With r²SCAN, we obtain for MgHgGe$_{2}$As$_{4}$ (I$\bar{4}$, no. 82) (+2.4% uniaxial strain along [001]) a strain energy of 2.139 meV/atom and a uniaxial stress (tension positive) of 1.177 GPa. With GGA-PBEsol, we obtain for Ga$_{6}$AlAsSb$_{6}$ (Imm2, no. 44) (+0.5% uniaxial strain along [100]) a strain energy of 0.182 meV/atom and a uniaxial stress (tension positive) of 0.420 GPa. Calculations on B3N2As (I-4m2) (+0.75% uniaxial strain along [110]) with r²SCAN yield a strain energy of 0.617 meV/atom and a uniaxial stress (tension positive) of 3.512 GPa. With PET-MAD-S 1.6 (machine-learned potential), we obtain for InAl2P3 (P3m1) (+0.5% biaxial strain in the (0001) plane) a strain energy of 0.530 meV/atom and an average in-plane normal stress (+ tensile, − compressive) of 0.776 GPa. With GGA-PBEsol, we obtain for delafossite ScCuO$_{2}$ (R$\bar{3}$m, no. 166) (-2.4% uniaxial strain along [1-100], other dimensions held) a strain energy of 5.074 meV/atom and a uniaxial stress (tension positive) of -5.488 GPa. Calculations on MoO3 (P63) (+1.2% biaxial strain in the (10-10) plane) with r²SCAN yield a strain energy of 2.006 meV/atom and an average in-plane normal stress (+ tensile, − compressive) of 2.147 GPa. With r²SCAN, we obtain for Ga$_{2}$AlP$_{2}$As (Imm2, no. 44) (+3% biaxial strain in the (010) plane) a strain energy of 20.55 meV/atom and an average in-plane normal stress (+ tensile, − compressive) of 5.078 GPa. Calculations on Y$_{6}$WO$_{12}$ (R$\bar{3}$, no. 148) (+2.4% uniaxial strain along [0001], other dimensions held) with r²SCAN yield a strain energy of 6.171 meV/atom and a uniaxial stress (tension positive) of 5.856 GPa. Calculations on rhombohedral BaTiO3 (R3m) (-1.6% uniaxial strain along [1-100]) with PET-OMat-S+D3(BJ) (machine-learned potential) yield a strain energy of 1.879 meV/atom and a uniaxial stress (tension positive) of -3.144 GPa. With GGA-PBEsol, we obtain for Sr$_{3}$SSe$_{2}$ (P$\bar{3}$m1, no. 164) (+1% uniaxial strain along [1-100]) a strain energy of 0.594 meV/atom and a uniaxial stress (tension positive) of 0.667 GPa. With GGA-PBEsol, we obtain for TiSiC$_{2}$ (R3m, no. 160) (+0.5% uniaxial strain along [0001]) a strain energy of 0.262 meV/atom and a uniaxial stress (tension positive) of 1.636 GPa. Calculations on MgZnS2 (P3m1) (+3% uniaxial strain along [1-100]) with PBEsol+U yield a strain energy of 3.794 meV/atom and a uniaxial stress (tension positive) of 2.074 GPa. With rSCAN, we obtain for RbNa2H3 (Immm) (+1.5% uniaxial strain along [001], other dimensions held) a strain energy of 0.230 meV/atom and a uniaxial stress (tension positive) of 0.519 GPa. With r²SCAN, we obtain for Cd$_{2}$Be$_{2}$S$_{3}$Se (R3m, no. 160) (-1.5% uniaxial strain along [1-100], other dimensions held) a strain energy of 1.424 meV/atom and a uniaxial stress (tension positive) of -1.518 GPa. Calculations on alpha-As2Te3 (C2/m) (+2% biaxial strain in the (001) plane, other dimensions held) with r²SCAN+D3(BJ) yield a strain energy of 4.950 meV/atom and an average in-plane normal stress (+ tensile, − compressive) of 1.303 GPa. Calculations on AgPbSeF (P4/nmm) (-1% biaxial strain in the (001) plane) with GGA-PBEsol yield a strain energy of 1.040 meV/atom and an average in-plane normal stress (+ tensile, − compressive) of -0.866 GPa.